First-principles data

orthorhombic Sr-Ir-Ga compound SrIrGa4 (Cmcm) by DFT-r2SCAN -> ⟨V_Bader⟩(Sr) 17.7 Å3, ⟨V_Bader⟩(Ir) 23.7 Å3, ⟨V_Bader⟩(Ga) 18.9 Å3
Ti3Rh2Si3 (Cmcm) by DFT-r2SCAN -> ⟨V_Bader⟩(Ti) 10.8 Å3, ⟨V_Bader⟩(Rh) 19.2 Å3, ⟨V_Bader⟩(Si) 15.6 Å3
hexagonal neodymium palladium arsenide (NdPdAs) (P6_3/mmc) by DFT-r2SCAN -> ⟨V_Bader⟩(Nd) 19.4 Å3, ⟨V_Bader⟩(Pd) 21.4 Å3, ⟨V_Bader⟩(As) 23.6 Å3
hexagonal Yb-Ga-Al compound YbGaAl (P6_3/mmc) by DFT-r2SCAN -> ⟨V_Bader⟩(Yb) 16.7 Å3, ⟨V_Bader⟩(Ga) 28.5 Å3, ⟨V_Bader⟩(Al) 15.9 Å3
orthorhombic Sc-Rh-Sn compound Sc6Rh2Sn (Immm) by DFT-r2SCAN -> ⟨V_Bader⟩(Sc) 14.9 Å3, ⟨V_Bader⟩(Rh) 30.9 Å3, ⟨V_Bader⟩(Sn) 40.7 Å3
orthorhombic Mg-Au-Zn compound Mg2Au2Zn (Immm) by DFT-r2SCAN -> ⟨V_Bader⟩(Mg) 6.6 Å3, ⟨V_Bader⟩(Au) 31.2 Å3, ⟨V_Bader⟩(Zn) 16.8 Å3
rhombohedral sodium beryllium phosphide (Na4BeP2) (R-3m) by DFT-r2SCAN -> ⟨V_Bader⟩(Na) 11.0 Å3, ⟨V_Bader⟩(Be) 4.4 Å3, ⟨V_Bader⟩(P) 57.2 Å3
monoclinic La-Rh-Cu-Au compound La2RhCuAu (P2_1/m) by DFT-r2SCAN -> ⟨V_Bader⟩(La) 23.1 Å3, ⟨V_Bader⟩(Rh) 23.9 Å3, ⟨V_Bader⟩(Cu) 16.0 Å3, ⟨V_Bader⟩(Au) 30.0 Å3
triclinic rubidium copper hafnium chloride (RbCu2HfCl8) (P-1) by r2SCAN+U+rVV10 -> ⟨V_Bader⟩(Rb) 28.3 Å3, ⟨V_Bader⟩(Cu) 13.5 Å3, ⟨V_Bader⟩(Hf) 11.4 Å3, ⟨V_Bader⟩(Cl) 29.8 Å3
orthorhombic nickel ruthenium silicide (Ni3RuSi2) (Pmc2_1) by DFT-r2SCAN -> ⟨V_Bader⟩(Ni) 11.2 Å3, ⟨V_Bader⟩(Ru) 15.0 Å3, ⟨V_Bader⟩(Si) 10.1 Å3
TlVO2(TeO3) (Pna21) by DFT-r2SCAN -> ⟨V_Bader⟩(Tl) 29.9 Å3, ⟨V_Bader⟩(V) 6.6 Å3, ⟨V_Bader⟩(Te) 18.3 Å3, ⟨V_Bader⟩(O) 14.0 Å3
NbV3W (C2/m) by DFT-r2SCAN -> ⟨V_Bader⟩(Nb) 16.9 Å3, ⟨V_Bader⟩(V) 12.1 Å3, ⟨V_Bader⟩(W) 20.8 Å3
millerite (NiS) by DFT-r2SCAN -> ⟨V_Bader⟩(Ni) 10.1 Å3, ⟨V_Bader⟩(S) 17.6 Å3
tetragonal Ti-Mn-Al compound Ti4Mn3Al (P4/mmm) by DFT-r2SCAN -> ⟨V_Bader⟩(Ti) 10.8 Å3, ⟨V_Bader⟩(Mn) 17.4 Å3, ⟨V_Bader⟩(Al) 18.7 Å3
tetragonal Ti-Fe-Cu compound Ti5Fe4Cu (P4/mmm) by DFT-r2SCAN -> ⟨V_Bader⟩(Ti) 10.0 Å3, ⟨V_Bader⟩(Fe) 16.5 Å3, ⟨V_Bader⟩(Cu) 17.0 Å3
triclinic niobium fluoride (Nb2F13) (P-1) by r2SCAN+rVV10 -> ⟨V_Bader⟩(Nb) 8.8 Å3, ⟨V_Bader⟩(F) 14.1 Å3